| compound | symmetry | system | theory | remark | result |
|---|---|---|---|---|---|
| slab model of the orthorhombic Pbcn HfO2 (100) surface (free-standing, 6 cation layers) | - | orientation referred to a 4.9 Å × 5.7 Å × 5.2 Å cell, in-plane strain εxx = εyy = -3%, uncovered faces | HSE06 on r2SCAN+rVV10 geometries | not checked against measurements; it may have no barrier to the lower form; only metastable; the k-mesh can miss a band edge | bulk-based electron affinity of the surface with the higher vacuum level 2.22 eV; bulk-based EA of the surface with the lower E_vac 1.98 eV |
| (100) silicon with a 2×1 dimer reconstruction and every dimer atom singly H-terminated | - | etch step (*Si)SiI3 → *SiI + SiI2(g) (SiI2 leaving; once the site has reacted with 2 HI), cell area 1.18 nm² | rev-vdW-DF2//r2SCAN+rVV10 | not checked against measurements; may include the relief of strain in an etched pit | energy of reaction to the adsorbed products, before desorption 0.71 eV |
| beta-gallium(III) oxide | - | palladium replacing gallium, charge -1, spin 1, on the Ga site with 6 O at a mean 2.00 Å, about Cs symmetry, nucleus: Ga with 4 O at 1.84 Å, 3.29 Å from the atom with the most spin | r2SCAN on HSE06 geometries | the sign means little, as η is near 1 | ⁶⁹Ga quadrupolar coupling constant CQ -20.8 MHz |
| a-In-Zn-O (cation ratio In:Zn = 2:1) | - | O atom (neighbours In at 2.00 Å (which has 4 O), In at 2.12 Å (6 O), In at 2.16 Å (6 O); 2.0 Å from the defect) at an O vacancy (charge +2; the missing O was bonded to 3 In and 1 Zn; nearest metals In at 2.0 Å, Zn at 2.4 Å, In at 2.5 Å, In at 2.6 Å and Zn at 3.2 Å) | LAK with a full core hole on r2SCAN geometries | such values missed their lab check; a learned potential made the glass | O K-edge absorption onset shift relative to the same atom without the defect -0.14 eV; shift in the center of gravity of the O K-edge absorption relative to the same atom without the defect -0.04 eV |
| amorphous InGaZnO_x (In/Ga/Zn molar ratio 1/1/2) | - | O atom (of a hydroxyl; neighbours Ga at 1.93 Å (which has 4 O), Zn at 2.06 Å (4 O), In at 2.31 Å (6 O); H at 0.982 Å; 0.98 Å from the defect) at interstitial H (charge +1; as a hydroxyl; nearest metals Ga at 2.4 Å, Zn at 2.5 Å, Ga at 2.7 Å, Zn at 2.8 Å and In at 2.9 Å) | LAK on r2SCAN geometries | such values missed their lab check; a learned potential made the glass | electric quadrupole coupling constant C_Q of the O-17 nucleus -6.01 MHz; ηQ 0.12 |
| a free-standing (101) film of 6 cation layers cut from tetragonal (P42/nmc) HfO2 | - | indexed on a 3.6 × 3.6 × 5.2 Å cell, with 2 H2O taken up on each face, doped with 1 Ti for Hf per 45 Å² cell, dopants in the outermost cation layer at the face with the lower vacuum level before doping | one-shot HSE06 on r2SCAN+rVV10 orbitals and geometries | not checked against measurements; includes the doped film's leaving its phase; sensitive to the arrangement of H; the k-mesh can miss a band edge | E_vac − E_VBM at the face with the higher vacuum level before doping 7.72 eV; IP (face with the lower vacuum level prior to doping) 5.98 eV; electron affinity at the face with the higher pre-doping vacuum level 3.97 eV; electron affinity at the face with the lower vacuum level before doping 2.23 eV; calculated bandgap energy (counting any surface states) 3.75 eV |
| adsorbate-free Cu(111) | - | surface Cu atom (bonded to 9 Cu, and to N of the adsorbate; 0.4 Å above the adsorbate-free surface's top heavy atom; one of 3 alike) beside intact adsorbed ZrCp(NMe2)3, at a coverage of 0.67/nm² | RPBE ΔSCF on r2SCAN+rVV10 geometries | its lab check passed, but had no case like this | Cu 2p3/2 BE (vs. EF, one-point calibration to experiment) 932.58 eV; Cu 2p3/2 binding energy shift relative to the substrate peak -0.23 eV |
| one adsorbed Zn atom at a B-type step (triangular, {111}-like step face) on Zn(0001) | - | - | transition-state theory on RPBE with r2SCAN+rVV10's prefactor | the same calculation in r2SCAN+rVV10 missed its lab check on barriers | rate constant k(25 °C) per path for hops along the step's lower edge 1.1e+09 s⁻¹; rate constant k(100 °C) per path for hops along the step's lower edge 5.2e+09 s⁻¹; rate constant k(250 °C) per path for hops along the step's lower edge 3.1e+10 s⁻¹; rate constant k(400 °C) per path for hops along the step's lower edge 8.2e+10 s⁻¹ |
| SrTiO3 (amorphous) | - | reaction Sr-O + NH3 → Sr-NH2 + H-O of one molecule with one Sr-O bond, at one 2.61 Å bond picked for a low product, with the attacked Sr bonded to 8 O, and the leaving O to 1 Ti and 3 Sr at angles of 87°, 104° and 159° to the bond, with the molecule beside it, before it reacts | r2SCAN+rVV10 | a learned potential made the glass; other bonds change too | partial charge of the attacked strontium from Bader analysis 1.61 e; Bader charge q(O) of the leaving atom -1.29 e; Bader charge of the nitrogen from the molecule -1.35 e; partial charge (Bader) on the transferred H 0.45 e |
| reactant complex of the gas-phase protolysis Ru(MeCp)2 + HCOOH → Ru(HCOO)(MeCp) + MeCpH | - | singlet; MeCpH: 1-methylcyclopentadiene | ωB97X-D3(BJ) | - | H–C distance (bond formed in the reaction) 2.55 Å; Mayer bond order of the new H–C bond made by the reaction 0.00 |
| zincblende indium phosphide | #216 | sulfur replacing phosphorus adjacent to an indium vacancy, charge state 0, S = 1, approximately Cs symmetry | DD-PBE0 on HSE06 geometries | the ground state is unsure | summed spin population Σρ(In) 0.09 electrons; summed spin population Σρ(P) 1.90 electrons; summed spin population Σρ(S) 0.01 electrons |
| a-In-Zn-O (cation ratio In:Zn = 1:5) | - | O atom (neighbours Zn at 1.89 Å (which has 4 O), Zn at 1.92 Å (4 O), Zn at 1.95 Å (4 O), Zn at 2.39 Å (5 O)), non-defective cell, melt-quench realization 2, spectrum broadened by 1 eV, photon energies calibrated using the experimental ZnO peak | r2SCAN with half a core hole | not checked against measurements; a learned potential made the glass | maximum cross-section σ_max of the 1st of 2 O K-edge absorption peaks 0.75 Mb; O K-edge XANES peak height (absolute cross section, 2nd of 2 peaks) 1.26 Mb |
| 4H-silicon carbide | - | beryllium replacing silicon adjacent to magnesium replacing silicon, 4H polytype, charge 0, spin 1, on the hexagonal site of Si and the hexagonal site of Si, about C1 symmetry, nucleus: Mg with 4 C at 2.13 to 2.16 Å, part of the defect, 2.13 Å from the atom with the most spin | DFT-HSE06 | may be spin-contaminated | CQ(²⁵Mg) -4.04 MHz; quadrupolar asymmetry parameter ηQ 0.51; ∫(ρ↑ − ρ↓) dV over the atom's Voronoi cell 0.137 electrons; s-orbital spin population in the atom's PAW sphere -0.009 electrons; local p-channel spin population (PAW-sphere projection) 0.049 electrons; d-projected spin magnetization within the atom's PAW sphere 0.017 electrons |
| amorphous In-Ga oxide (In:Ga = 1:1) | - | Ga atom (bonded to 4 O; 3.38 Å from the defect) at interstitial H (charge +1; as a hydroxyl; nearest metals In at 2.5 Å, In at 2.6 Å, In at 2.7 Å, Ga at 2.8 Å and Ga at 2.8 Å) | LAK on r2SCAN geometries | such values missed their lab check; a learned potential made the glass; includes a lasting rearrangement of the glass; the sign means little, as η is near 1 | ⁷¹Ga quadrupolar coupling constant C_Q 19.0 MHz |
| A-type lanthana | - | nitrogen replacing oxygen adjacent to nitrogen replacing oxygen, charge +1, spin 1/2, on the O site with 6 La at a mean 2.73 Å and the O site with 4 La at a mean 2.39 Å, about Cs symmetry, nucleus: La with 6 O at 2.33 to 2.86 Å and 2 N at 2.50 to 2.94 Å, 2.94 Å from the atom with the most spin | DFT-HSE06 | this charge is never the stable one | ∫(ρ↑ − ρ↓) dV over the atom's Voronoi cell 0.038 electrons; s-orbital spin population in the atom's PAW sphere 0.001 electrons; local p-channel spin population (PAW-sphere projection) 0.005 electrons; d-projected spin magnetization within the atom's PAW sphere 0.016 electrons; f-projected spin magnetization within the atom's PAW sphere 0.010 electrons |
| fluorite calcium fluoride | - | lanthanum replacing calcium adjacent to a fluorine vacancy, charge 0, atom: F with 3 Ca at 2.39 Å and 1 La at 2.42 Å, 2.4 Å from the defect | PBEsol ΔSCF on r2SCAN geometries | such values missed their lab check, which had only other elements | EB(F 1s) − EB(F 1s, perfect crystal) 0.22 eV |
| Ru at the Σ9 (221)[1-10] symmetric tilt grain boundary in fcc Ir | - | dopant on Ir site, 2.25 dopant atoms/nm² | LAK + Landauer transport | the same calculation in r2SCAN missed its lab check on pure metals' clean boundaries; may not be converged | solute contribution to the specific grain boundary resistance 0.023 fΩ m²; Sharvin-corrected specific resistance 0.698 fΩ m²; mean reflection coefficient for electrons 57.4 %; Landauer conductance per unit area 0.8223 ×10¹⁵ S/m² |
| splitting of chemisorbed CH2N into adsorbed CH2 and a nitrogen adatom on Al-terminated NiAl(100) | - | - | rev-vdW-DF2 | - | r(C···N) of the scissile bond in the transition structure 2.12 Å; imaginary frequency of the transition state (magnitude, rigid slab) 457 1/cm; net charge on the adsorbate at the saddle point (Bader partitioning) -2.67 e; ZPE correction to Ea,fwd -0.10 eV |
| amorphous InGaZnO_x (In/Ga/Zn molar ratio 1/3/6) | - | O atom (bonded to 1 In, 1 Ga and 1 Zn; to 2 In, 1 Ga and 1 Zn without the defect; 1.81 Å from the defect) at an O vacancy holding two H (charge +2; as one H on metal and a hydroxyl; the missing O was bonded to 3 In and 1 Zn; nearest metals In at 2.2 Å, In at 2.4 Å, Zn at 2.5 Å, In at 3.1 Å and In at 3.2 Å) | DFT-r2SCAN | not checked against measurements; a learned potential made the glass; without the cell's charged background, about 0.2 eV higher per unit of positive charge; with the core hole its sign may differ | ΔEB(O 1s, initial state) with respect to the pristine-film O average 0.04 eV; initial-state O 1s core-level binding energy shift relative to the same atom in the defect-free structure 0.09 eV |
| interstitial O near the interface of SiO2 on Si0.5Ge0.5(001) strained to Si | - | 0.4 Å into the Si0.5Ge0.5 from interface 1, bonded to 1 Ge + 1 Si at charge 0, Fermi level at the VBM of Si0.5Ge0.5, against O2 molecules | DFT-HSE06 | one site in one model; includes a wider rearrangement of the stack; not checked against measurements | E_f (q = 0) -2.77 eV |
| reaction Ru(hfac)2(CO)2* → Ru(CF3C(O)CC(CF3)O)(hfac)(CO)2* + H* on Ru(0001) precovered with 5.0 O per nm² | - | 1.59 nm² cell, hfac: hexafluoroacetylacetonate | harmonic transition-state theory on r2SCAN+rVV10//rev-vdW-DF2 | the same calculation in rev-vdW-DF2 missed its lab check on clean surfaces' barriers; the barrier may be too high, as the path starts above the reactants' lowest state; any barrier to entering the layer is left out; may be too fast, as any rise to the separated fragments isn't counted | log10 of the reactive sticking coefficient at 300 °C, neglecting site blocking by the layer 0.0 |
| rhombohedral ZnInGaO4 (indium gallium zinc oxide) | #160 | vacancy on the In sublattice, ordered model, q = -3, n_def = 1×10²⁰ cm⁻³, without phonon-carrier scattering | HSE06 (partly with r2SCAN force constants) + T-matrix and Boltzmann transport | the same calculation in r2SCAN missed its lab check on dopants that give free carriers; the defect's scattering is probably a little low; the real, disordered material conducts heat much less well; a lower structure may have been missed; this charge state may not be the stable one | κph(300 K) along c 13.6 W/m-K |
| interstitial Ru in amorphous TeO2 | - | charge +3, Fermi level at the gap centre, ⟨lowest-energy site⟩ averaged over the simulation cells | DD-PBE0 on r2SCAN geometries | not checked against measurements; a learned potential made the glass | solution energy relative to a free ruthenium atom -4.44 eV |
| β-ZrF4(100) plus one ZrF4 formula unit | - | reaction Zr(THF)* + THF(g) → Zr(THF)2* at the added Zr atom (originally bonded to 6 F), 1.54 nm² supercell | RPBE//r2SCAN+rVV10 | not checked against measurements; a state may be metastable | ΔE of ligand uptake 0.19 eV |